Pd3Zn3Al2 (Pmm2) (at 9 GPa) was studied in GGA-PBE, where its volume equals 13.9 Å³/atom.